Calculated properties

formula, space group, theory, remark, result
PtRbCsH4, "I-4m2, no. 119", optB88-vdW, -, V/N 22 A^3/atom
RuMoSi, "P-6m2, no. 187", r2SCAN+rVV10, -, DOS near E_F (about ±0.2 eV) 0.343 states/eV per atom; mean Fermi velocity ⟨v_F⟩ 5.621 10⁵ m/s
GeTi4S7Se3, "P3m1, no. 156", r2SCAN, doubtful: it includes the strain energy of another functional's geometry, E_form -1.2 eV atom⁻¹
SrCa2Al4O9, R32, G0W0+BSE, -, electron–hole binding energy of the lowest direct excitonic state 0.800 eV; n at 589 nm including e–h interaction 1.849